DFT results

Task: estimate the r2SCAN+U result for Ra2MnB6O12 in R-3.
Answer: E_VBM − E_VBM(opposite spin) 1.67 eV and opposite-spin conduction band edge above the CBM 0.10 eV

Q: What does r²SCAN give for YNi3Si2 in P63/mmc?
A: The ε2 at 0.5 eV excluding the intraband (Drude) term is 65, the ε2 at 0.75 eV excluding the intraband (Drude) term is 41, the ε2 at 1 eV excluding the intraband (Drude) term is 26, the ε2 at 1.25 eV excluding the intraband (Drude) term is 18, the ε2 at 1.5 eV excluding the intraband (Drude) term is 14 and the ε2 at 2 eV excluding the intraband (Drude) term is 11.

Task: estimate the HSE result for C12H12N2O5 in No. 2.
Answer: theoretical direct band gap 3.63 eV and theoretical band gap including spin-orbit coupling 3.49 eV

Task: estimate the r2SCAN+rVV10 result for the niobium nickel selenide NbNiSe5 in No. 63.
Answer: dip position in the reflection spectrum 430 nm and reflectivity at the dip 36 %